| Formula | Space group | Functional | Remark | Result |
|---|---|---|---|---|
| tetragonal NbRh₂Ir intermetallic | P4/mmm | DFT (r2SCAN) | - | interband ε2 (0.5 eV) 14; interband ε2 (0.75 eV) 31; interband ε2 (1 eV) 40; interband ε2 (1.25 eV) 40; interband ε2 (1.5 eV) 35; interband ε2 (2 eV) 45 |
| cubic Cs₃SbTe₄ | I4̄3m | r²SCAN+rVV10 shifted to the HSE06 gap | - | refractive index at long wavelengths 2.34; electronic permittivity 5.47; refractive index at 589 nm 3.14; onset of direct absorption at 1 per μm 2.02 eV; theoretical onset above band gap 0.48 eV; onset of direct absorption at 10 per μm 2.22 eV |
| tetragonal LaY₂AlC (lanthanum yttrium aluminum carbide) | P4/mmm | DFT (r2SCAN) | - | plasma frequency 1.07 eV; rms Fermi velocity 2.03 ×10⁵ m/s; resistivity times mean free path 96.7 ×10⁻¹⁶ Ω m²; lowest plasma frequency 1.01 eV; highest plasma frequency 1.18 eV; resistivity times mean free path along best axis 80.2 ×10⁻¹⁶ Ω m² |
| orthorhombic V₂Ru₅Si (vanadium ruthenium silicide) | Pbam | DFT (r2SCAN) | - | states at the Fermi level per eV per atom of its element (V 3d) 0.45; states at the Fermi level per eV per atom of its element (Ru 4d) 0.56; states at the Fermi level per eV per atom of its element (Si 3p) 0.074 |
| monoclinic ClMoO₄Tm | C2/m | DFT (r2SCAN) | 4f levels left out | energy above hull 0.0 meV/atom; density 5.20 g/cm³ |
| hexagonal Mg₁₄FeSn intermetallic | P6̄m2 | r²SCAN + spin-orbit coupling | - | magnetic anisotropy constant 0.26 MJ/m³; magnetic anisotropy energy 0.55 meV per magnetic atom; spin magnetisation 0.10 T |
| CaCu2Zn3 | P6/mmm | DFT (r2SCAN) | - | electrons per atom (filled shells, Cu 3d) 9.8; band centre from the Fermi level (filled shells, Cu 3d) -3.18 eV; electrons per atom (filled shells, Zn 3d) 10; band centre from the Fermi level (filled shells, Zn 3d) -7.53 eV |
| monoclinic Ag₅Al₇ intermetallic | Pm | DFT (r2SCAN) | - | absorption of a small sphere in water (400 to 700 nm) 9.3 μm²/μm³; absorption of a small sphere in water (700 to 1350 nm) 2.0 μm²/μm³ |